1. hafnium(IV) silicate (HfSiO₄) (space group I4₁/amd, No. 141), O-site F next to O-site N, in the q = 0 charge state: r2SCAN (remark: such values missed their lab check; the frozen core may make Si's shifts 10 to 20% too large) Si 2p binding energy shift relative to defect-free bulk in the initial-state approximation (single atom 1.1 Å from the defect centre) 0.00 eV, Si 2p binding energy shift relative to defect-free bulk in the initial-state approximation (single atom 4.7 Å from the defect centre) 0.14 eV, Si 2p binding energy shift relative to defect-free bulk in the initial-state approximation (single atom 4.9 Å from the defect centre) -0.12 eV
2. amorphous In-Zn oxide (In:Zn = 2:1), In atom (neighbours O at 2.03, 2.08, 2.14 and 2.51 Å; H at 1.78 Å; nearest metal Zn at 2.94 Å; 1.78 Å from the defect) at an O vacancy holding one H (charge +1; as H on metal; the missing O was bonded to 3 In; nearest metals In at 2.0 Å, In at 2.3 Å, In at 3.4 Å, In at 3.6 Å and In at 3.8 Å): r2SCAN ΔSCF (remark: not checked against measurements; a learned potential made the glass; without the cell's charged background, about 0.2 eV higher per unit of positive charge) core-electron binding energy shift ΔCEBE of In 3d from the In mean in the defect-free film 0.33 eV
3. GaAs (F-43m) at a substitutional Sn doping level of 3.4×10²⁰ cm⁻³ (As-site dopant fraction x = 1.56%), without spin-orbit coupling, periodic arrangement of neutral dopant atoms, undoped bulk r2SCAN cell dimensions: LAK on r2SCAN geometries (remark: not checked against measurements; its carriers are neither clearly free nor bound; the valence band edge is ill-defined) computed mean in-gap impurity-band position ⟨EIB⟩ − E_VBM 0.08 eV, computed bottom of the impurity band in the band gap, measured from the valence band maximum 0.03 eV, computed upper edge of the in-gap impurity band relative to the VBM 0.19 eV, degree of filling of the impurity band in the forbidden gap 72 %, fraction of the in-gap impurity band localized on Sn 16 %, contribution from the neighbours of Sn to the impurity band in the band gap 14 %
4. SiH₃–H bond-breaking step SiH₄* → SiH₃* + H* on Si-terminated Mo₃Si(110) with 3.7 PF₃ nm⁻² preadsorbed, surface cell area 1.35 nm²: optB88-vdW//rev-vdW-DF2 (remark: the same calculation in rev-vdW-DF2 missed its lab check on clean surfaces' barriers; the layer rearranges into a higher form than its reference, and a lower one may exist) forward activation barrier from the adsorbed reactant 0.21 eV, transition-state energy relative to the separately adsorbed products 0.01 eV, apparent activation barrier, referenced to the gas-phase reactant -0.70 eV, TS energy shift, covered minus clean surface, gas-referenced 0.34 eV
5. gas-phase protolysis MoCp2Cl2 + CH3OH → Mo(CH3O)Cp2Cl + HCl: transition-state theory with Eckart tunneling on r2SCAN-D4//ωB97X-D3(BJ) (remark: the same calculation in ωB97M-V missed its lab check on rates) log10 rate constant (cm3 molecule-1 s-1, 100 °C, high-P limit) -27.5, log10 rate constant (cm3 molecule-1 s-1, 200 °C, high-P limit) -24.8, log10 rate constant (cm3 molecule-1 s-1, 300 °C, high-P limit) -23.1, log10 rate constant (cm3 molecule-1 s-1, 400 °C, high-P limit) -21.9
6. formation of SeH(GeH₃) and GeH₂Cl(OH) from HCl and Se(GeH₃)(GeH₂OH) in aqueous solution, 1 M undissociated species in pure water, implicit solvent only: LC-ωPBE-D3(BJ)/SMD//B3LYP-D4 (remark: checked against only a few measurements) ΔG of reaction (25 °C) -20.8 kJ mol⁻¹
7. sigma-9 (221)[11̄0] symmetric tilt grain boundary in bcc Mo containing Ga, most favorable interstitial site, 1 solute per 0.89 nm² of boundary: r2SCAN (remark: this method missed its lab check) E_seg relative to a substitutional site in bulk Mo (negative if bound) -0.51 eV
8. amorphous multicomponent oxide with In, Ga and Zn cations in a mole ratio of 3:2:1, O atom (bonded to 3 In and 1 Ga; 2.82 Å from the defect) at interstitial H (charge -1; as H on metal; nearest metals Ga at 1.7 Å, Ga at 1.9 Å, Ga at 2.8 Å, Ga at 2.9 Å and In at 3.3 Å): r2SCAN (remark: not checked against measurements; a learned potential made the glass; usually not the lowest form at this charge; without the cell's charged background, about 0.2 eV higher per unit of positive charge; with the core hole its sign may differ) initial-state O 1s core-level shift (CLS) from the mean O binding energy in the defect-free film -0.17 eV, initial-state oxygen 1s core-electron binding energy minus that of the same atom without the defect -0.08 eV
9. m-zirconium oxide, O-site C next to Zr-site Ge, charge -1, spin 1/2, on the O site with 4 Zr at a mean 2.21 Å, about C1 symmetry, nucleus: Ge with 3 O at 1.81 to 1.87 Å and 1 C at 1.91 Å, part of the defect, 1.91 Å from the atom with the most spin: DD-PBE0 on HSE06 geometries (remark: this charge is never the stable one; the isotropic part lacks core polarization) isotropic ⁷³Ge hyperfine constant 30.2 MHz, ⁷³Ge axial hyperfine parameter b (defined by A∥ = a + 2b) -0.69 MHz
10. an As dangling bond (backed by one As, one Ga and one In) with added SH near the interface of Al2O3 on As-terminated In0.5Ga0.5As(001), 0.9 Å into the In0.5Ga0.5As from interface 1, the upper As-terminated (001) face of In0.5Ga0.5As against Al2O3: HSE06 (remark: one site in one model; shallow levels aren't counted; a lower structure may be missing; the passivant also bonds to other atoms) stable charge state q for EF anywhere in the In₀.₅Ga₀.₅As band gap 0.00 e
11. interstitial H near the interface of amorphous HfO2 on monolayer WSe2, 5.3 Å into the amorphous HfO2 from interface 1, bonded to 1 O at charge +1, bonded to 3 Hf at charge -1: HISS (remark: one site in one model; one charge is only metastable; its depth differs with its charge; the same calculation in HSE06 missed its lab check) CTL (+1/0) referenced to the VBM of single-layer WSe₂ 3.42 eV
12. reaction SiH₃N(CH₃)₂* → N(CH₃)₂* + SiH₃* on Ni/Si-terminated NiSi(111) precovered with 6.9 Cl per nm², surface cell area 1.16 nm²: harmonic transition-state theory on RPBE//rev-vdW-DF2 (remark: the layer rearranges into a higher form than its reference, and a lower one may exist; only an estimate, as no saddle converged; may be too fast, as any rise to the separated fragments isn't counted) log10 of the reactive uptake coefficient at 300 °C, excluding site blocking by the layer -28.8